[r2SCAN meta-GGA] orthorhombic BaSrZnBi2 [Cmc2_1]: unit-cell edge length a = 4.856 Å, length of lattice vector b = 18.53 Å, length of lattice vector c = 7.958 Å, ρ = 6.568 g/cm^3, average nearest-neighbor distance ⟨d_NN⟩ = 3.104 Å, average distance between Zn and its 6 nearest neighbours = 3.064 Å
[r2SCAN meta-GGA] tetragonal BSi2P [I-42d], arsenic-for-phosphorus substitution, sublattice concentration 1/16: unit-cell edge length a = 4.974 Å, length of lattice vector c = 9.872 Å, average of the 4 shortest interatomic distances from the doping site = 2.357 Å, relative change in volume per atom = 0.411 %
[HSE06 hybrid DFT] BaMgF4 [Cmc21], Cu substituting for Mg, 1 in 4: unit-cell edge length a = 4.223 Å, length of lattice vector b = 14.56 Å, length of lattice vector c = 5.775 Å, average of the 6 shortest interatomic distances from the doping site = 2.043 Å, relative change in volume per atom = 0.125 %
[r2SCAN meta-GGA] orthorhombic KCaCl3 (potassium calcium chloride) [Cmcm]: unit-cell edge length a = 4.056 Å, length of lattice vector b = 13.43 Å, length of lattice vector c = 10.14 Å
[r2SCAN meta-GGA] Ca2PdIn [P4/mmm], Cd substituting for In, 1 in 8 (remark: doubtful: the k-mesh, or the interpolation on it, may be too coarse): unit-cell edge length a = 3.572 Å, length of lattice vector c = 7.767 Å, average of the 14 shortest interatomic distances from the doping site = 3.471 Å